DFT results

Compound	Symmetry	Case	Functional	Result
BaFe2P2	I4/mmm	-3% biaxial strain in the (100) plane	PET-OMat-S (machine-learned potential)	strain energy 18.88 meV per atom; average of the two in-plane principal stresses (tension taken as positive) -5.837 GPa
Li$_3$LaBi$_2$ intermetallic	P$\bar{3}$m1	-2% biaxial strain parallel to (0001)	r2SCAN+D3(BJ)-ATM	strain energy 5.958 meV per atom; average of the two in-plane principal stresses (tension taken as positive) -2.046 GPa
gallium aluminum nitride (Ga$_2$AlN$_3$)	Cc	-1% biaxial strain parallel to (001)	PET-MAD-S 1.6 (machine-learned potential)	strain energy 3.298 meV per atom; average of the two in-plane principal stresses (tension taken as positive) -4.880 GPa
sillimanite (Al$_2$SiO$_5$)	Pnma	-3% biaxial strain parallel to (100)	SevenNet-0 (machine-learned potential)	strain energy 17.86 meV per atom; average of the two in-plane principal stresses (tension taken as positive) -9.075 GPa
In2Ga3AlP6	Cm	+1.6% biaxial strain in the (100) plane	GFN1-xTB (tight binding)	strain energy 4.984 meV per atom; average of the two in-plane principal stresses (tension taken as positive) 2.114 GPa
InNbC2	P63mc	-4.5% biaxial strain in the (0001) plane	PET-MAD-S 1.6+D3(BJ) (machine-learned potential)	strain energy 37.85 meV per atom; average of the two in-plane principal stresses (tension taken as positive) -9.696 GPa
sodium lithium fluoride (NaLi$_2$F$_3$)	P2/m	(010)-plane biaxial strain: +1%, cell clamped out of plane	PET-MAD-S 1.6 (machine-learned potential)	strain energy 0.852 meV per atom; average of the two in-plane principal stresses (tension taken as positive) 1.425 GPa
hcp elemental iron	P6$_3$/mmc	uniaxial strain ε = +1.5% along [11$\bar{2}$0]	PET-OMAD-S (machine-learned potential)	strain energy 3.067 meV per atom; uniaxial tensile stress (negative in compression) 6.494 GPa